First-principles data

PBEsol on HSE06 geometries predicts that B on Si's site next to Te on Si's site in diamond cubic Si (Fd-3m) (charge 0, spin 1/2, about Cs symmetry, nucleus: Si with 4 Si at 2.36 Å, 4.5 Å from the atom with the most spin) (remark: the cell is far too small for this state; sensitive to the k-mesh; the isotropic part lacks core polarization) has a ²⁹Si isotropic hyperfine coupling constant of -20.7 MHz and a b(²⁹Si) (A∥ = a + 2b) of 0.08 MHz.
DD-PBE0 on HSE06 geometries gives B on Si's site next to vanadium (V, which isn't a vacancy) on Si's site in 4H-SiC (P63mc) (4H polytype, charge -1, spin 1/2, on the hexagonal site of Si and the quasi-cubic site of Si, about C1 symmetry, nucleus: Si with 4 C at 1.86 to 1.89 Å, 3.09 Å from the atom with the most spin) (remark: the isotropic part lacks core polarization) a ²⁹Si isotropic hyperfine coupling constant of -33.1 MHz and a b(²⁹Si) (A∥ = a + 2b) of -1.72 MHz.
PBEsol on HSE06 geometries predicts that a Mg_Si-Li_i pair in quartz (SiO2) (P3221) (charge 0, spin 1/2, about C1 symmetry, nucleus: Si with 4 O at 1.59 to 1.67 Å, 1.67 Å from the atom with the most spin) (remark: the isotropic part lacks core polarization) has a ²⁹Si isotropic hyperfine coupling constant of 26.8 MHz and a b(²⁹Si) (A∥ = a + 2b) of -0.56 MHz.
DD-PBE0 on HSE06 geometries predicts that a P_Si-P_Si pair in HfSiO4 (I41/amd) (charge -1, spin 1/2, about C1 symmetry, nucleus: Si with 4 O at 1.61 to 1.63 Å, 5.48 Å from the atom with the most spin) (remark: this charge is never the stable one; the isotropic part lacks core polarization) has a ²⁹Si isotropic hyperfine coupling constant of -2.16 MHz and a b(²⁹Si) (A∥ = a + 2b) of -0.22 MHz.
r2SCAN on HSE06 geometries gives Hg_Si in zinc-blende Si0.5Ge0.5 (an ordered alloy, charge +1, spin 3/2, about Td symmetry, nucleus: Si with 4 Ge at 2.40 Å, 7.87 Å from the atom with the most spin, mean of 12 alike) (remark: the ground state is unsure; probably depends on the cell's size; sensitive to the k-mesh; the isotropic part lacks core polarization) a ²⁹Si isotropic hyperfine coupling constant of -2.28 MHz and a b(²⁹Si) (A∥ = a + 2b) of -0.84 MHz.
HSE06 gives C on N's site next to O on N's site in Si2N2O (Cmc21) (charge +1, spin 1/2, about C1 symmetry, nucleus: Si with 1 O at 1.61 Å, 2 N at 1.72 to 1.73 Å and 1 C at 1.81 Å, 1.81 Å from the atom with the most spin) (remark: the isotropic part lacks core polarization) a ²⁹Si isotropic hyperfine coupling constant of 32.4 MHz and a b(²⁹Si) (A∥ = a + 2b) of -1.07 MHz.
PBEsol on HSE06 geometries predicts that interstitial Ir in beta-Si3N4 (P63/m) (charge 0, spin 1/2, about C1 symmetry, nucleus: Si with 4 N at 1.74 to 1.82 Å and 1 Ir at 2.34 Å, 2.34 Å from the atom with the most spin) (remark: the isotropic part lacks core polarization) has a ²⁹Si isotropic hyperfine coupling constant of 10.5 MHz and a b(²⁹Si) (A∥ = a + 2b) of -0.54 MHz.
DD-PBE0 on HSE06 geometries gives a Be_B-Si_B pair in h-BN (P63/mmc) (at the measured lattice, charge -1, spin 1/2, about C1 symmetry, nucleus: Si with 3 N at 1.66 to 1.70 Å, part of the defect and with the most spin) (remark: this charge is never the stable one; the isotropic part lacks core polarization) a ²⁹Si isotropic hyperfine coupling constant of -688 MHz and a b(²⁹Si) (A∥ = a + 2b) of -58.1 MHz.
r2SCAN on HSE06 geometries gives Al on Hf's site next to Si on Hf's site in HfO2 (Pca21) (charge 0, spin 1/2, about C1 symmetry, nucleus: Si with 4 O at 1.64 to 1.67 Å, part of the defect, 2.82 Å from the atom with the most spin) (remark: a lower, rearranged state exists; the electron may be partly the host's own; the isotropic part lacks core polarization) a ²⁹Si isotropic hyperfine coupling constant of 3.70 MHz and a b(²⁹Si) (A∥ = a + 2b) of -0.32 MHz.